DFT results

vdW-DF gives Ir1 La1 Pd1 (space group Imma, no. 74) (+3% equibiaxial strain in (001)) a mean density of states in a window of roughly ±0.2 eV centred on EF of 0.604 states/eV per atom.
optB88-vdW gives Cr7 V1 (space group I4/mmm, no. 139) (at 4 GPa) a mean density of states in a window of roughly ±0.2 eV centred on EF of 0.629 states/eV per atom.
HSE06 predicts that ordered Sc₃Hf₀.₅Zr₀.₅ (space group Pmm2, no. 25) has a mean density of states in a window of roughly ±0.2 eV centred on EF of 1.254 states/eV per atom.
WC predicts that Ni5 Ru4 (space group I4/mmm, no. 139) has a mean density of states in a window of roughly ±0.2 eV centred on EF of 1.520 states/eV per atom.
r²SCAN gives Ta3Rh5 (space group Cmmm) (+2.4% biaxial strain in the (010) plane, other dimensions held) a mean density of states in a window of roughly ±0.2 eV centred on EF of 0.724 states/eV per atom and an average in-plane stress (tensile positive) of 12.73 GPa.
PBEsol predicts that Ga2 In2 N1 Sb3 (space group R3̄m, no. 166) (remark: doubtful) has a mean density of states in a window of roughly ±0.2 eV centred on EF of 0.423 states/eV per atom.
LAK predicts that Ru4 Ti3 (space group I4/mmm, no. 139) has a mean density of states in a window of roughly ±0.2 eV centred on EF of 0.967 states/eV per atom.
BEEF-vdW gives Au1 Ga2 In1 La1 (space group Imm2, no. 44) a mean density of states in a window of roughly ±0.2 eV centred on EF of 0.337 states/eV per atom.
r²SCAN predicts that Co1 Ti1 (space group Pm3̄m, no. 221) (uniaxially strained by -2.4% along [111]) has a mean density of states in a window of roughly ±0.2 eV centred on EF of 0.591 states/eV per atom, an average Fermi velocity of 4.331 10⁵ m/s and a spin polarization P close to the Fermi level of 68.58 %.
r²SCAN predicts that Ge2 Ru1 V5 (space group P4̄m2, no. 115) (uniaxially strained by -0.8% along [100]) has a mean density of states in a window of roughly ±0.2 eV centred on EF of 0.516 states/eV per atom, an E_strain of 0.888 meV atom⁻¹ and a σ (uniaxial, tension positive) of -2.727 GPa.
r²SCAN predicts that Ba3Si2Ge2 (space group Immm) has a mean density of states in a window of roughly ±0.2 eV centred on EF of 0.504 states/eV per atom.
HSE06 gives Bi2 Ni1 Sc1 (space group P4/nmm, no. 129) (at 2 GPa) a mean density of states in a window of roughly ±0.2 eV centred on EF of 0.394 states/eV per atom.
HSE06 gives Al4 As3 In1 N2 (space group R3m, no. 160) (in the unit cell of InGa₄N₂As₃) a mean density of states in a window of roughly ±0.2 eV centred on EF of 0.059 states/eV per atom.
r²SCAN predicts that Au1 Sn1 (space group Cmmm, no. 65) has a mean density of states in a window of roughly ±0.2 eV centred on EF of 0.426 states/eV per atom, an average Fermi velocity of 12.22 10⁵ m/s and a relative total energy (P4/mmm phase taken as zero) of 1.96 meV atom⁻¹.
HSE06 gives Ir1 O1 Sr6 (space group P3̄1m, no. 162) a mean density of states in a window of roughly ±0.2 eV centred on EF of 0.558 states/eV per atom.
r2SCAN-L predicts that hexagonal close-packed Ni (uniaxially strained by -1.5% along [0001]) has a mean density of states in a window of roughly ±0.2 eV centred on EF of 2.011 states/eV per atom, an average Fermi velocity of 2.122 10⁵ m/s, a spin polarization P close to the Fermi level of -83.92 %, a largest local magnetic moment (spin contribution) of 0.673 μ_B, an E_strain of 2.814 meV atom⁻¹ and a σ (uniaxial, tension positive) of -3.756 GPa. In experiments on unstrained Ni (fcc, Fm-3m), the ordered moment is 0.6 μB (for Ni, 0 K, neutron diffraction).
HSE06 predicts that O1 Zr3 (space group R3̄c, no. 167) (+1% equibiaxial strain in (112̄0)) has a mean density of states in a window of roughly ±0.2 eV centred on EF of 0.261 states/eV per atom, an E_strain of 2.700 meV atom⁻¹ and an average in-plane stress (tensile positive) of 2.362 GPa.
LDA predicts that WCo2Zn (space group P4/mmm) (-2.4% biaxial strain in the (001) plane, other dimensions held) has a mean density of states in a window of roughly ±0.2 eV centred on EF of 0.675 states/eV per atom, an average Fermi velocity of 4.192 10⁵ m/s, an E_strain of 26.75 meV atom⁻¹ and an average in-plane stress (tensile positive) of -15.89 GPa.
WC gives Hg1 Sb1 Te2 (space group Amm2, no. 38) a mean density of states in a window of roughly ±0.2 eV centred on EF of 0.436 states/eV per atom and an average Fermi velocity of 7.802 10⁵ m/s.
HSE06 gives Ag2 Al3 Zn3 (space group R32, no. 155) (remark: doubtful) a mean density of states in a window of roughly ±0.2 eV centred on EF of 0.128 states/eV per atom.
TM predicts that Fe2 Mn1 Ni5 (space group I4/mmm, no. 139) (-3% equibiaxial strain in (001)) has a mean density of states in a window of roughly ±0.2 eV centred on EF of 0.693 states/eV per atom, a spin polarization P close to the Fermi level of -19.91 % and a largest local magnetic moment (spin contribution) of 3.197 μ_B.
r²SCAN gives Co4 Ga2 Mg1 Ta1 (space group P4/mmm, no. 123) (uniaxially strained by +1.5% along [110]) a mean density of states in a window of roughly ±0.2 eV centred on EF of 0.482 states/eV per atom, a spin polarization P close to the Fermi level of 45.01 %, a largest local magnetic moment (spin contribution) of 0.557 μ_B, an E_strain of 1.332 meV atom⁻¹ and a σ (uniaxial, tension positive) of 2.232 GPa.
PBEsol+SOC predicts that B20 MnSi has a mean density of states in a window of roughly ±0.2 eV centred on EF of 0.696 states/eV per atom, a largest local magnetic moment (spin contribution) of 1.033 μ_B and a largest orbital moment magnitude on any atom of 0.033 μ_B. As measured, it has an ordered moment of 0.4 μB (B20, for Mn, approximate, low-temperature helical phase).
r2SCAN+rVV10 predicts that Au3InSn2 (space group P4mm) has a mean density of states in a window of roughly ±0.2 eV centred on EF of 0.441 states/eV per atom.
PBEsol gives ordered Zr₂Co₂Al₀.₅In₀.₅ (space group C2/m, no. 12) a mean density of states in a window of roughly ±0.2 eV centred on EF of 0.953 states/eV per atom.
PBEsol predicts that MgIr2Sn2 (space group P4/nmm) (remark: doubtful) has a mean density of states in a window of roughly ±0.2 eV centred on EF of 0.301 states/eV per atom.
r²SCAN gives Y2Re2CSi2 (space group C2/m) (at 9 GPa) a mean density of states in a window of roughly ±0.2 eV centred on EF of 0.498 states/eV per atom.
PBEsol gives Cu4 Rh1 Ta1 (space group F4̄3m, no. 216) a mean density of states in a window of roughly ±0.2 eV centred on EF of 0.315 states/eV per atom.
PBEsol+U+SOC predicts that La1 Ru2 Si2 (space group I4/mmm, no. 139) has a mean density of states in a window of roughly ±0.2 eV centred on EF of 0.440 states/eV per atom.
revTPSS gives As1 Pd1 Rh1 (space group P6̄2m, no. 189) (uniaxially strained by +2% along [0001]) a mean density of states in a window of roughly ±0.2 eV centred on EF of 0.278 states/eV per atom.
r²SCAN gives Cr1 Rh5 (space group P4/mmm, no. 123) a mean density of states in a window of roughly ±0.2 eV centred on EF of 1.088 states/eV per atom.
r²SCAN gives Mg1 Zn1 Zr1 (space group P4/nmm, no. 129) ([100]–[001] shear strain: +1.5%) a mean density of states in a window of roughly ±0.2 eV centred on EF of 0.523 states/eV per atom, an E_strain of 0.878 meV atom⁻¹ and a shear stress of 0.939 GPa.